First-principles data

[transition-state theory on r2SCAN+rVV10] SiO2 (amorphous, OH surface density 4.1/nm²), etch step (*O)Si(OH)3 + H2O(g) + NH3(g) → *OH + NH3(g) + Si(OH)4(g) (H2O breaking the last Si-O back bond, with NH3 as the proton's relay; once the site has reacted with 2 H2O), Si site with initial Si-O bond lengths of 1.60, 1.61, 1.63 and 1.64 Å, cleavage of the 1.63 Å bond, 1.45 nm² surface cell (remark: this method missed its lab check on barriers; a higher saddle may lie on the way; one patch of a glass that a learned potential made; one site of one small amorphous model; the products lie above the transition state; the reference surface relaxed to a lower form; the surface is metastable, as it has a lower form): common logarithm of the rate coefficient in s⁻¹ for crossing the barrier from the adsorbed state at 25 °C = -9.4, common logarithm of the rate coefficient in s⁻¹ for crossing the barrier from the adsorbed state at 250 °C = -0.2, common logarithm of the rate coefficient in s⁻¹ for crossing the barrier from the adsorbed state at 600 °C = 4.7